Computed values

Within r2SCAN meta-GGA, the Fe-Co-Sn compound FeCo₂Sn₃ (Pmma, orthorhombic) is found to have an elongation of the equilibrium shape of 1.02, a flatness of the equilibrium shape of 1.118, a mean surface energy of the equilibrium shape of 1.06 J/m², a formation energy of a 5 nm particle of 0.215 eV per atom and a sphericity of the equilibrium shape of 0.94.